Computed values

When an arsenic-for-silicon substitution complexed with a boron-for-carbon substitution in 4H-silicon carbide (4H polytype, charge +1, spin 1/2, on the quasi-cubic site of C and the quasi-cubic site of Si, about C1 symmetry, nucleus: Si with 3 C at 1.87 to 1.90 Å and 1 B at 2.00 Å, 2.0 Å from the atom with the most spin) is calculated with PBEsol on HSE06 geometries (remark: probably depends on the cell's size), the net spin within the atom's Voronoi cell is 0.047 electrons.

When Au on Ga's site in zinc-blende GaP [F-43m] (charge -1, spin 1/2, about Cs symmetry, nucleus: P with 4 Ga at 2.35 to 2.37 Å, 3.84 Å from the atom with the most spin) is calculated with r2SCAN on HSE06 geometries, the net spin within the atom's Voronoi cell is 0.019 electrons.

We ran PBEsol on HSE06 geometries on a silver-for-hafnium substitution in HZO (HfZrO₄) [Pc] (polar orthorhombic phase, Hf and Zr in alternate (001) planes, charge -2, spin 1/2, about C1 symmetry, nucleus: Zr with 7 O at 2.05 to 2.24 Å, 3.44 Å from the atom with the most spin) and found that its net spin within the atom's Voronoi cell is -0.001 electrons.

When an indium-for-hafnium substitution complexed with a silicon-for-hafnium substitution in m-hafnia (charge 0, spin 1/2, about C1 symmetry, nucleus: Si with 5 O at 1.67 to 1.84 Å, part of the defect, 1.73 Å from the atom with the most spin) is calculated with DD-PBE0 on HSE06 geometries (remark: a lower, rearranged state exists), the net spin within the atom's Voronoi cell is -0.004 electrons.

We ran r2SCAN on HSE06 geometries on a substitutional molybdenum impurity in cubic diamond (carbon) (charge 0, spin 1, about Td symmetry, nucleus: C with 4 C at 1.53 to 1.55 Å, 4.38 Å from the atom with the most spin, mean of 12 alike) and found that its net spin within the atom's Voronoi cell is 0.000 electrons.

We ran HSE06 on La on Zr's site next to N on O's site in monoclinic ZrO2 [P21/c] (charge +3, spin 1/2, on the O site with 3 Zr at a mean 2.09 Å, about C1 symmetry, nucleus: La with 6 O at 2.21 to 2.43 Å and 1 N at 3.00 Å, part of the defect, 3.0 Å from the atom with the most spin) and found that its net spin within the atom's Voronoi cell is -0.001 electrons.

We ran DD-PBE0 on HSE06 geometries on a zirconium-for-lanthanum substitution complexed with an oxygen monovacancy in hexagonal lanthana (charge 0, spin 1/2, on the O site with 4 La at a mean 2.39 Å, about Cs symmetry, nucleus: La with 7 O at 2.36 to 2.69 Å, 5.85 Å from the atom with the most spin) (remark: this charge is never the stable one) and found that its net spin within the atom's Voronoi cell is 0.011 electrons.

When a chromium-for-aluminum substitution in 2H-aluminum nitride (charge -1, spin 2, about C3v symmetry, nucleus: Cr with 4 N at 2.03 to 2.07 Å, part of the defect and with the most spin) is calculated with HSE06, the net spin within the atom's Voronoi cell is 3.579 electrons, the s-projected spin magnetization within the atom's PAW sphere is 0.029 electrons, the p-projected spin magnetization within the atom's PAW sphere is 0.062 electrons and the Nd↑ − Nd↓ in the atom's PAW sphere is 3.370 electrons.

When a substitutional gold impurity complexed with interstitial iron in c-silicon (charge 0, spin 3/2, about Cs symmetry, nucleus: Si with 3 Si at 2.34 to 2.39 Å, 1 Au at 2.47 Å and 1 Fe at 2.57 Å, 2.57 Å from the atom with the most spin, mean of 2 alike) is calculated with r2SCAN on HSE06 geometries, the net spin within the atom's Voronoi cell is -0.003 electrons.

When a silver-for-silicon substitution in zinc-blende SiGe (an ordered alloy, charge 0, spin 1/2, about Cs symmetry, nucleus: Ge with 3 Si at 2.36 to 2.38 Å and 1 Ag at 2.47 Å, 4.09 Å from the atom with the most spin) is calculated with PBEsol on HSE06 geometries (remark: not the lowest state that a search found; not HSE06's ground state; may be spin-contaminated; sensitive to the k-mesh), the net spin within the atom's Voronoi cell is 0.055 electrons.

We ran r2SCAN on HSE06 geometries on a fluorine-for-oxygen substitution complexed with interstitial hydrogen in hafnon (hafnium orthosilicate) (charge -1, spin 1/2, about C1 symmetry, nucleus: Si with 1 H at 1.47 Å, 3 O at 1.65 to 1.67 Å and 1 F at 1.98 Å, 3.59 Å from the atom with the most spin) (remark: this charge is never the stable one) and found that its net spin within the atom's Voronoi cell is 0.021 electrons.

When a gallium-for-silicon substitution complexed with interstitial potassium in alpha-quartz silicon dioxide (charge +1, spin 1/2, about C1 symmetry, nucleus: Si with 4 O at 1.59 to 1.63 Å, 3.89 Å from the atom with the most spin) is calculated with DD-PBE0 on HSE06 geometries (remark: HSE06, which gave the structure, may spread the hole too far), the net spin within the atom's Voronoi cell is 0.001 electrons.

When a palladium-for-aluminum substitution in alpha-aluminum oxide (charge -2, spin 1/2, about C1 symmetry, nucleus: Pd with 6 O at 2.07 to 2.43 Å, part of the defect and with the most spin) is calculated with DD-PBE0 on HSE06 geometries, the net spin within the atom's Voronoi cell is 0.811 electrons.

We ran r2SCAN on HSE06 geometries on a sulfur-for-oxygen substitution in B1 magnesia (charge +3, spin 1/2, about C1 symmetry, nucleus: S with 1 O at 1.69 Å and 6 Mg at 2.20 to 2.74 Å, part of the defect and with the most spin) (remark: this charge is never the stable one) and found that its net spin within the atom's Voronoi cell is 0.342 electrons.

When a chromium-for-tin substitution in cassiterite (stannic oxide) (charge -1, spin 3/2, about D2h symmetry, nucleus: Sn with 6 O at 2.04 to 2.09 Å, 3.68 Å from the atom with the most spin, mean of 4 alike) is calculated with HSE06, the net spin within the atom's Voronoi cell is 0.002 electrons, the s-projected spin magnetization within the atom's PAW sphere is 0.001 electrons and the p-projected spin magnetization within the atom's PAW sphere is 0.001 electrons.

We ran HSE06 on a rhodium-for-titanium substitution in rutile (titania) (charge +1, spin 1, about Cs symmetry, nucleus: Ti with 6 O at 1.82 to 2.16 Å, 3.66 Å from the atom with the most spin, mean of 2 alike) and found that its net spin within the atom's Voronoi cell is -0.005 electrons, its p-projected spin magnetization within the atom's PAW sphere is 0.001 electrons and its Nd↑ − Nd↓ in the atom's PAW sphere is -0.006 electrons.